DFT results

Rb2NaTa3O9 (P-3m1), on the lattice of K2NaTa3O9 / MACE-MPA-0 (machine-learned potential) / bulk modulus: 197 GPa
CBr3F3Ge (C2/m), at 2 GPa / rVV10 / mean electron effective mass: 1.45 m_e
GdPd2Si2 (I4/mmm), -1.5% uniaxial strain along [001] / CHGNet 0.3.0 (machine-learned potential) / energy relative to the unstrained cell: 0.543 meV/atom / uniaxial stress, positive in tension: -0.622 GPa
Au$_{2}$In$_{2}$Sb (P3m1) / revTPSS / calculated band gap: 0.00 eV
La$_{6}$TiNbBi$_{10}$ (P$\bar{3}$1m) / TM / density of states within about 0.4 eV of the Fermi level: 0.580 states/eV per atom
Mn$_{2}$PtCu$_{8}$ (C2/m) / PBEsol (remark: not the ground state) / volume: 12.1 Å³/atom
AgSbAs (P2$_{1}$3), external pressure of 1 GPa / HSE12s / density of states within about 0.4 eV of the Fermi level: 0.401 states/eV per atom
Mn$_{2}$Fe$_{3}$Pt$_{5}$ (P4/mmm) / AM05 (remark: not the ground state) / density of states within about 0.2 eV of the Fermi level: 0.779 states/eV per atom / spin polarisation near the Fermi level: -25.70 % / largest spin moment on one atom: 3.538 μB